NiCoSi4 (R-3m, no. 166), Sn_Si (10-fold site), 6.25% Sn-doped / DFT-LDA / lattice parameter a: 3.794 angstrom / unit cell dimension c: 18.60 angstrom / mean dopant-site bond length (CN = 10): 2.598 angstrom / change in average atomic volume: 3.396 %
chalcopyrite SnCdAs2 / DFT (PBEsol) / ΔEf: -0.1 eV atom⁻¹; vs observed: formation enthalpy -60.7 kJ/mol
Ga4TeSe3 (P3m1, no. 156), Br_Te, substituted fraction x = 1/4 / PBE+D3(BJ) (remark: doubtful) / M_tot per cell: 0.223 μB / largest on-site spin moment: 0.014 μB
Ge2SSe (Pm, no. 6) / rev-vdW-DF2 / avg. interlayer spacing: 5.420 angstrom